Simulation summary

Formula, Space group, Method, DOS within ~0.4 eV of EF [states/eV per atom]
SrRhGa₃, "I4mm, tetragonal", DFT (LDA), 0.507